First-principles data

We ran HSE06 on a nearest-neighbor Be_{Al}–Zr_{Al} pair in aluminium nitride (remark: at or just beyond a band edge in HSE06) and found that its transition level above valence band (-1/-2) is 5.89 eV and its transition level below conduction band (-1/-2) is -0.29 eV.

When the orthorhombic Cu₁₂Sb₃AsS₁₆ (100) surface in #38 (terminated by CuSbS₂ over S, 2 Cu, S, CuSbS₂ and Cu₂S₂ and, on the other side, terminated by S over 2 Cu, S, CuSbS₂ and Cu₂S₂) is calculated with r²SCAN, the mean surface energy is 0.35 J/m² and the mean tensile surface stress averaged over directions is 0.7 N/m.

When Na_{Ta} in orthorhombic NaTa₃O₈ in #72 (Wyckoff site 8j, x = 0.24, y = 0.26, z = 0, optimal growth conditions for forming the defect) is calculated with r²SCAN with HSE06 band edges, the formation energy with Fermi level in mid gap is 5.19 eV.

When a nearest-neighbor F_{O}–Ti_{Mg} pair in magnesium monoxide is calculated with PBE0, the transition level above valence band (+3/+2) is 2.93 eV, the transition level above valence band (+2/+1) is 4.63 eV and the transition level above valence band (+1/0) is 6.62 eV.

When the CuAu-ordered Ga₂AsP (112) surface (terminated by Ga₂AsP over Ga₂AsP) is calculated with r²SCAN, the empty surface states below conduction bottom is 0.33 eV and the tensile surface stress averaged over directions is 0.6 N/m.

When the monoclinic ZnNbO₃F (001) surface in #12 (terminated by O over O and ZnNbF) is calculated with r²SCAN, the outer atoms move out from slab middle (O) is -0.09 Å.

When Mg on In's site in SrIn2Se4 in Fddd (site 32h at 0.09 0.0 0.95, in the growth that favours it most) is calculated with r²SCAN+rVV10 with HSE06 band edges (remark: further charges may be stable), the formation energy with Fermi level in mid gap is 0.37 eV.

We ran HSE06 on triclinic PuPS₄ in #2 and found that its calculated layer band gap is 2.81 eV.

When the monoclinic Y₂BiO₅ (102) surface in #14 (terminated by 2 Y over YBi) is calculated with r²SCAN, the work function is 3.58 eV.

When the (130) surface of Bi3AlO6 in Cmc21 (ending in O over Bi, from the bulk band edges) is calculated with HSE06, the ionization potential is 5.98 eV.

We ran r²SCAN on the C11b Hf₂Cu (101) surface (terminated by Hf over Hf) and found that its work function is 3.66 eV.

When the tetragonal BaAgSF (101) surface in #129 (terminated by S over AgF) is calculated with r²SCAN, the outer atoms move out from slab middle (S) is -0.15 Å.

When Hᵢ in tetragonal Ga₂TeS₄ in #87 (at the chemical potential limit most favorable to the defect) is calculated with r²SCAN+rVV10 with HSE06 band edges (remark: further charges may be stable), the formation energy with Fermi level in mid gap is 1.50 eV.

When the (0001) surface of Fe3AlGe in R-3m (ending in 2 Ge over Fe3Al) is calculated with r²SCAN, the work function is 5.11 eV.

When the triclinic Cd(H₂PO₃)₂·H₂O (010) surface in #2 (terminated by H over O) is calculated with r²SCAN+rVV10, the surface energy is 0.31 J/m².

When the orthorhombic RuSbAs (011) surface in #31 (terminated by half a layer of Sb over Sb and Ru, from the bulk band edges) is calculated with HSE06, the ionization potential is 5.00 eV.

When the (010) surface of Na2CN2 in C2/m (ending in Na2CN2 over Na2CN2) is calculated with r²SCAN, the outer atoms move out from slab middle (Na) is -0.03 Å, the outer atoms move out from slab middle (C) is 0.02 Å and the outer atoms move out from slab middle (N) is 0.00 Å.

We ran r²SCAN+rVV10 with HSE06 band edges on v_{In} in orthorhombic InGaAlSb₃ in #44 (at the chemical potential limit most favorable to the defect) (remark: further charges may be stable) and found that its formation energy with Fermi level in mid gap is 1.78 eV.

We ran r²SCAN+rVV10 on triclinic SrBi₅O₉ in #1 and found that its net magnetic moment is 0.00 μB per atom.

When the (101) surface plane of tetragonal rubidium hexaiodotellurate(IV) (terminated by I over RbI) is calculated with r²SCAN+rVV10, the calculated gap at face is 1.63 eV.

When tetragonal MgNiO₂ in #141 is calculated with r²SCAN+U, the formation energy is -2.15 eV per atom.

When a random alloy of BaNb0.25Ti0.75O3 in Pm-3m is calculated with r²SCAN, the volume is 13.0 Å³ per atom.

When the cubic Ag₄(SO₄)Te (100) surface in #198 (terminated by 2 O over Ag) is calculated with r²SCAN, the filled surface states above valence top is 0.18 eV and the tensile surface stress averaged over directions is 0.4 N/m.

When the (001) surface of CuHg2GaTe4 in I-42m (ending in half a plane of Hg over 2 Te) is calculated with r²SCAN+rVV10, the tensile surface stress averaged over directions is 0.3 N/m.

When the (110) surface of LaMoO4F in C2/m (ending in half a plane of O over half a plane of O and Mo) is calculated with r²SCAN, the filled surface states above valence top is 0.56 eV and the tensile surface stress averaged over directions is 0.9 N/m.

When Cl_{O} in cubic Ba₄O₃ in #215 is calculated with r²SCAN+rVV10 with HSE06 band edges, the unpaired electrons (charge 0) is 1 and the unpaired electrons (charge -1) is 2.

When v_{Mg}⁰ in rhombohedral Ba₂Mg₁₂Al₅ in #166 (Wyck. 18h, x/a = 0.16, y/b = 0.84, z/c = 0.18, Mg-rich chemical potentials) is calculated with r²SCAN, the unrelaxed formation energy is 0.97 eV.

When the tetragonal TlCu₄Se₃ (001) surface in #123 (terminated by half a layer of Tl over Se) is calculated with r²SCAN, the work function is 3.57 eV.

When the triclinic Li₄TeO₅ (11̄3) surface in #2 (terminated by Li₄TeO₅ over Li₄TeO₅) is calculated with r²SCAN, the outer atoms move out from slab middle (Te) is -0.02 Å.

When monoclinic V₃IBr₇ in #8 is calculated with r²SCAN+U+rVV10, the calculated layer band gap is 0.26 eV and the calculated layer band gap with spin-orbit coupling is 0.26 eV.

When O-vacancy-assisted migration of O-site F in monoclinic hafnium(IV) oxide (q = +3) is calculated with RPA+ on r²SCAN's orbitals (remark: The guest and the vacancy have formal charges of one sign, so they may repel, and be kept together only by the definition; this method missed its lab check), the migration barrier (within the (1 0 0) plane) is 1.43 eV.

When S on Cd's site in HgCd3S4 in P-43m is calculated with r²SCAN+rVV10 with HSE06 band edges (remark: further charges may be stable), the zero phonon line (electron capture at charge +1) is 0.88 eV, the relaxation energy (electron capture at charge +1) is 0.45 eV, the mean phonon energy (electron capture at charge +1) is 22 meV, the classical barrier to nonradiative capture (electron capture at charge +1) is 0.11 eV, the emission peak if radiative (electron capture at charge +1) is 0.44 eV and the emission width at 300 K (electron capture at charge +1) is 0.37 eV.